NiSi [#62], pair formed by an off-center O_Ni substitutional defect and an interstitial H atom, MnP prototype, 96-site cell, d = 2.32 Å, non-overlapping host neighbour shells, H neighbours: 2 Ni + 1 Si, O neighbours: 3 Si
functional: DFT (r2SCAN)
off-center displacement of O: 1.14 angstrom